Task: estimate the r2SCAN+rVV10 result for Mg/Ti co-substituted wurtzite GaN with cation-site fractions of 16.7% Mg and 16.7% Ti (unstressed, one Ga32Mg8Ti8N48 SQS, +P to −P along the lowest unconstrained path located, 48 f.u. switched) (remark: not checked against measurements).
Answer: switching barrier 93.5 meV per formula unit